With r2SCAN, we obtain for CdInPSe (R3m, #160) an elastic tensor component C$_{13}$ of 37.31 GPa, an elastic tensor component C$_{33}$ of 107.7 GPa, an elastic tensor component C$_{44}$ of 20.39 GPa, a ν$_{VRH}$ of 0.321, a v$_{L}$ (polycrystal) of 4.227 km s⁻¹ and an isotropic aggregate V$_{S}$ of 2.173 km s⁻¹.
Calculations on CdMg$_{4}$O$_{5}$ (I$\bar{4}$m2, #119) with PBEsol yield a V/N of 13 Å3/atom.
With r2SCAN, we obtain for Sr$_{4}$As (Pm$\bar{3}$m, #221) (on the lattice of Ba4As) (remark: doubtful) a λ$_{ep}$ of 0.423 and a mean free path l$_{e}$ of conduction electrons at room temperature of 2.938 nm.
Calculations on Ta$_{4}$Cr$_{3}$ (P6/mmm, #191) with PBEsol+DMFT yield a largest lasting magnetic moment of any d shell in the paramagnetic regime of 0.212 μB, a maximum instantaneous local moment of a d shell of 1.986 μB and a mass enhancement m*/m of 1.147.
With r2SCAN, we obtain for SrMgCdAs$_{2}$O$_{8}$ (R3, #146) a highest zone-center phonon frequency of the computed cell of 916.9 1/cm.
With AM05, we obtain for MgGa2HfO6 (R3) a conduction-band effective mass of 0.37 m_e.
Calculations on In$_{4}$S$_{2}$TeSe$_{3}$ (P1, #1) with PBEsol yield a conduction-band effective mass of 0.11 m_e.
Calculations on Pb$_{3}$GeSi$_{10}$ (R3m, #160) with LDA yield a density of states N(E) averaged over approximately E$_{F}$ ± 0.4 eV of 0.153 states/eV per atom.
Calculations on Pd2PtAu (P4/mmm) with HSE06 yield a min. optical phonon freq. at Γ (imag. as negative) of 76.01 1/cm.
Calculations on CaMoAsO$_{6}$ (P312, #149) with PBEsol (remark: doubtful) yield a formation energy from the elements of -2.0 eV/atom.
Calculations on Ca$_{4}$Sc$_{6}$O$_{13}$ (I$\bar{4}$3m, #217) with HSE12s yield a min. optical phonon freq. at Γ (imag. as negative) of 57.88 1/cm.
Calculations on ZrTe2 (R-3m) with r²SCAN+D3(BJ) (remark: without LO-TO splitting) yield a highest optical phonon frequency at Γ of 215 1/cm.